Formula, Space group, Case, Method, Remark, Result
BaPdO3, C2/m, "(100) surface, 19.5 Å film", HISS, -, IP 5.70 eV
Ni₈In₂Bi, P4/mmm, "neutral In vacancy defect (VIn), 44-atom cell", DFT (r2SCAN), -, average DOS within approximately ±0.4 eV of the Fermi level 0.767 states/eV per atom; DOS spin polarization near E_F -33.17 %; total magnetic moment per cell 6.82 Bohr magnetons; maximum site-projected spin moment 0.535 Bohr magnetons
ordered ZrSnS₃.₅Se₀.₅, Pm, "neutral native Zr interstitial (Zrᵢ), 24-atom cell, from the pure elements", rVV10, -, formation energy -3.73 eV
KNa₂P, Pmmn, -, DFT (PBEsol), doubtful: the gap is so narrow that the bands may be inverted, effective mass of electrons 0.09 m₀
(100) TiTaSb surface, I4/mmm, 8.0 Å film, r2SCAN+SOC, -, calculated energy band gap 0.00 eV
CoNi₂Cu, R-3m, -, EAM (force field), -, bulk modulus K 161 GPa
Sr3CuPtO6, C2/c, "Sb substituting for Pt, 1 in 4", DFT (r2SCAN), not the ground state, calculated max. energy gap near E_F 1.296 eV; calculated energy of the lowest unoccupied state relative to the highest occupied state 0.000 eV
SrCo₂PAs, I4mm, -, DFT (LDA), -, average DOS within approximately ±0.2 eV of the Fermi level 0.876 states/eV per atom; DOS spin polarization near E_F 13.84 %; maximum site-projected spin moment 0.170 Bohr magnetons
VPtSe₄, C2/m, "free-standing 2D crystal, 2 layers", r2SCAN+D3(BJ), -, net spin moment 0.17 Bohr magnetons per atom
Cs₂AuBr₇, I4/mmm, -, r2SCAN+D3(BJ)+SOC, -, calculated lowest direct band-gap energy E_dir 1.506 eV
As₂SSe₂, R-3m, -, HSE06+D3, -, calculated lowest direct band-gap energy E_dir 0.956 eV
Nb6NiAu, Pm-3, "neutral Au vacancy, 32-atom cell", GAM, -, average DOS within approximately ±0.4 eV of the Fermi level 1.212 states/eV per atom
Ag₂HgSnS₂Se₂, C2, "Br-for-S substitution (BrS), 1 in 8", MS0, doubtful: it includes the strain energy of another functional's geometry, energy of substitution 0.17 eV
CaYRhGa, Amm2, -, hybrid DFT (HSE06), -, calculated energy band gap 0.00 eV
Co₂Cu₃NiAl₆, Pm, -, DFT (r2SCAN), -, average DOS within approximately ±0.4 eV of the Fermi level 0.361 states/eV per atom; mixing energy relative to Co₅NiAl₆ and Cu₅NiAl₆ in the P2/m structure -20.54 meV per atom
Ga₇P₄As₃, Cm, "neutral Ga vacancy defect (VGa) (site 6 of 7), 42-atom cell", DFT (LDA), -, maximum site-projected spin moment 0.099 Bohr magnetons